Simulation summary

## orthorhombic HfZr2Pt4Bi4 in Ama2, #40
GGA-PBEsol results
V/N: 24.1 Å3/atom

## monoclinic TiMnAu6 in C2/m, #12
r2SCAN meta-GGA results
a-axis length: 8.993 angstrom
b: 4.112 angstrom
cell length c: 8.263 angstrom
mass density: 15.72 g/cm3
nearest-neighbor distance averaged over all atoms: 2.855 angstrom
cell angle beta (conventional cell): 117.3 deg

## In3GaAsSb3 in Pm
GGA-PBEsol results
calculated electronic band gap: 0.00 eV

## NiSeTe in P213, at 7.5 GPa
HSE06 hybrid DFT results
calculated electronic band gap: 0.00 eV

## rhombohedral Ba2PdS in R-3m, #166, lattice fixed to that of Ba2PdSe
M05 results
calculated electronic band gap: 1.78 eV

## monoclinic ZrTi2VC4 in C2/m, #12, -1.2% (001) biaxial strain
DFT-LDA results
remark: doubtful: the average over energy may be far from the value at the Fermi level itself, and can even change the other way
DOS within ~0.2 eV of EF: 0.279 states/eV per atom

## rhombohedral HfMo3C2N2 in R-3m, #166
r2SCAN meta-GGA results
remark: without LO-TO splitting
ω_max(Γ): 683 cm^-1

## cubic CrAu3 in Pm-3m, #221, -2% (001) biaxial strain
GGA-PBEsol results
DOS within ~0.2 eV of EF: 0.437 states/eV per atom
⟨vF⟩: 5.209 10⁵ m/s
spin polarization P close to the Fermi level: 5.81 %
maximum local spin moment: 3.674 Bohr magnetons
orbital magnetic moment of the most magnetic element: -0.027 Bohr magnetons
⟨σ∥⟩ (tension positive): -2.313 GPa

## MoPd7Pt in Imm2
r2SCAN meta-GGA results
mass density: 12.78 g/cm3
nearest-neighbor distance averaged over all atoms: 2.696 angstrom
a-axis length: 3.925 angstrom
b: 8.275 angstrom
cell length c: 8.288 angstrom
Mo-site bond length averaged over the 12 nearest neighbours: 2.727 angstrom

## monoclinic NaAuTe2 in C2/m, #12, +1% (001) biaxial strain
r2SCAN+rVV10 results
DOS within ~0.2 eV of EF: 0.164 states/eV per atom
⟨vF⟩: 8.580 10⁵ m/s

## Pb3Sn2CdTe6 in C2/m
r2SCAN meta-GGA results
calculated lowest direct bandgap: 0.812 eV

## monoclinic PdSnSe4 in C2/m, #12, relaxed from C2/m
rev-vdW-DF2 results
calculated electronic band gap: 0.00 eV

## rhombohedral LaYSbBi in R3m, #160, ε_[11-20] = +2%, uniaxial
HSE06 hybrid DFT results
V/N: 33.3 Å3/atom

## orthorhombic ScSnBr5 in Immm, #71
r2SCAN meta-GGA results
V/N: 36.0 Å3/atom

## tetragonal Na2SiMoN4 in I-4, #82, lattice fixed to that of Na2GeMoN4
DD-RSH-CAM results
calculated electronic band gap: 4.12 eV

## monoclinic hafnium sesquioxide in C2/m, #12
GGA-PBEsol results
ΔEf: -2.91 eV atom⁻¹

## hexagonal W3GaC2 in P6_3/mmc, #194, at a pressure of 12 GPa
r2SCAN meta-GGA results
DOS within ~0.4 eV of EF: 0.569 states/eV per atom

## BaSi2 in P4332, -1.2% biaxial strain in the (001) plane
GW (G₀W₀@r2SCAN) results
remark: doubtful
calculated electronic band gap: 0.30 eV
experiment: unstrained BaSi2 (orthorhombic BaSi2 type, Pnma): band gap = 1.3 eV (300 K, indirect)

## rhombohedral Pb4SrTe5 in R-3m, #166, +0.8% (0001) biaxial strain
HSE06 hybrid DFT results
calculated lowest direct bandgap: 1.467 eV

## triclinic C2H8ClNOGe in P-1, #2, at a pressure of 4.5 GPa
DD-RSH-CAM results
calculated lowest direct bandgap: 7.665 eV

## trigonal Sn3Pt2S7Se3 in P3m1, #156
r2SCAN0 results
calculated lowest direct bandgap: 2.616 eV

## rhombohedral LaPdCuCd in R3m, #160
r2SCAN+SOC results
V/N: 21.6 Å3/atom

## monoclinic CaCoGe in C2/m, #12, at a pressure of 6 GPa
HSE06 hybrid DFT results
calculated electronic band gap: 0.00 eV

## cubic ScNi4Zn in F-43m, #216
GGA-PBEsol results
wavenumber of the lowest-lying optical phonon at the Brillouin zone centre (negative if imaginary): 105.6 cm^-1